DFT results

Compound	Case	Functional	Remark	¹⁷O quadrupolar coupling constant C_Q [MHz]
InGaZnO₄ in a low-density amorphous state at 5.24 g/cm³	O atom (bonded to 2 In and 1 Ga; 3.02 Å from the defect) at an O vacancy holding two H (charge +2; as one H on metal and a hydroxyl; the missing O was bonded to 2 In and 2 Zn; nearest metals Zn at 1.9 Å, Zn at 2.0 Å, In at 2.3 Å, In at 2.7 Å and Ga at 3.5 Å)	HSE06 on r²SCAN geometries	such values missed their lab check; a learned potential made the glass	5.14